First-principles data

Q: What does VASP (HSE06, coarse mesh) give for Ga2In2As3P at +1.6% strain?
A: The log10 of the direct hole Auger coefficient Cp is -28.53 cm⁶/s and the height of the lowest X or L valley is 0.519 eV.

Task: estimate the VASP (HSE06, coarse mesh) result for InAs strained by +1%.
Answer: log10 of the direct hole Auger coefficient Cp -27.77 cm⁶/s and height of the lowest X or L valley 1.18 eV

Q: What does VASP (HSE06, coarse mesh) give for GaIn3As3P at −1% strain?
A: The log10 of the direct hole Auger coefficient Cp is -28.42 cm⁶/s and the height of the lowest X or L valley is 0.468 eV.

Task: estimate the VASP (mBJ) result for Ga<sub>3</sub>InAs<sub>4</sub> strained by +1.5%.
Answer: log10 of the direct hole Auger coefficient Cp -28.38 cm⁶/s and height of the lowest X or L valley 0.486 eV